{"compound": "(111)-oriented BaSr₃Ga₂Nb₂O₁₂ surface", "space_group": "P4/nmm, no. 129", "method": "r2SCAN", "surface energy [J/m2]": 1.28}
{"compound": "KBa2BiI2", "space_group": "P4/mmm", "method": "HSE06", "calculated band gap [eV]": 0.63}
{"compound": "Cs₃Ni₃In₅", "space_group": "R-3m, no. 166", "method": "r²SCAN+rVV10", "formation energy [eV/atom]": -0.19}
{"compound": "(112)-oriented W₅Ge₃ surface", "space_group": "I4/mcm, no. 140", "method": "r2SCAN", "work function [eV]": 4.28}
{"compound": "KZr₂N₃", "space_group": "P-3m1, no. 164", "method": "HSE06", "calculated least direct gap [eV]": 3.31, "calculated band gap with spin-orbit coupling [eV]": 2.64}
{"compound": "Bi2OS2", "space_group": "P4/nmm", "method": "r²SCAN+D4", "volume [Å³/atom]": 21.8}
{"compound": "AcB6", "space_group": "Cmmm", "method": "r2SCAN", "bulk modulus [GPa]": 102}
{"compound": "Hf₂O₃S", "space_group": "P4/nmm, no. 129", "system": "ion: O, by: vacancy, directions: 1", "method": "r²SCAN+rVV10 (on a learned potential's structures, which DFT didn't relax again where its forces were small, with any size correction from that potential's own relaxations)", "remark": "here with no correction for the supercell's size", "migration barrier for O by vacancies along the easiest path [eV]": 0.37}
{"compound": "Zr3Pt4", "space_group": "R-3", "method": "r2SCAN", "density [g/cm³]": 13.76, "energy above competing phases [meV/atom]": 33, "cohesive energy [eV/atom]": 6.83, "states at Fermi level [per eV per atom]": 0.49}
{"compound": "IrSbS", "space_group": "Pca21", "method": "the study of doping limits (r²SCAN+rVV10, against HSE06's band edges)", "p-type doping limit above the valence-band top [eV]": -0.43, "n-type doping limit below the conduction-band bottom [eV]": -0.72, "higher doping limit [eV]": -0.43}
{"compound": "Li₂SO₄ (lithium sulfate)", "space_group": "Fd-3m, no. 227", "method": "r2SCAN", "density [g/cm³]": 2.97, "energy above competing phases [meV/atom]": 97, "cohesive energy [eV/atom]": 4.44, "measured": "Li2SO4 (P21/c): density = 2221 kg/m³, or 2.221 g/cm³"}
{"compound": "Hf3GeO8", "space_group": "P-43m", "method": "r2SCAN", "formation energy [eV/atom]": -3.33}
{"compound": "Tl₂Ag₇Zn₁₆Al₇Te₃₂", "space_group": "Cm, no. 8", "method": "HSEsol", "volume [Å³/atom]": 29.3}
{"compound": "Ir₂₄Zn₁₃Si₁₁", "space_group": "P-3m1, no. 164", "method": "r2SCAN", "volume [Å³/atom]": 13.1}
{"compound": "Ge9Se16F4", "space_group": "I-4", "method": "HSE06", "calculated band gap [eV]": 2.55}
{"compound": "CsPd₂As₂", "space_group": "I4/mmm, no. 139", "method": "r2SCAN", "volume [Å³/atom]": 26.0}
{"compound": "RbLiMg₂Al₂V₄Si₁₆O₄₈", "space_group": "P-1, no. 2", "method": "r2SCAN", "bulk modulus [GPa]": 43}
{"compound": "LiBa₇Ca₈(O₂)₁₆", "space_group": "P1, no. 1", "method": "PBE0", "volume [Å³/atom]": 14.8}
{"compound": "GaAs3O9", "space_group": "P21/c", "method": "HSE06", "calculated band gap [eV]": 4.76}
{"compound": "SiO(SO4)", "space_group": "P212121", "method": "HSE06", "complexity factor of the electrons in HSE06": 1, "electron mass in HSE06, in the lightest direction [mₑ]": 0.47, "electron mass in HSE06, in the heaviest direction [mₑ]": 0.59, "least vertical distance from the electrons' band to the next, near its edge, in HSE06 [eV]": 1.1, "assured complexity factor of the electrons in HSE06": 1, "assured density-of-states mass of the electrons in HSE06 [mₑ]": 0.51}
{"compound": "MnCd₅In", "space_group": "P1, no. 1", "method": "r2SCAN", "formation energy [eV/atom]": 0.05}
{"compound": "TlNbO₃ (thallium niobate)", "space_group": "P4mm, no. 99", "method": "r²SCAN+rVV10", "shear modulus [GPa]": 30, "Young's modulus [GPa]": 78}
{"compound": "Sc6V7C12", "space_group": "R-3", "method": "r2SCAN", "shear modulus [GPa]": 151, "Young's modulus [GPa]": 369}
{"compound": "Ni₂SnAs", "space_group": "Pbcm, no. 57", "method": "r²SCAN+rVV10", "calculated band gap [eV]": 0.00}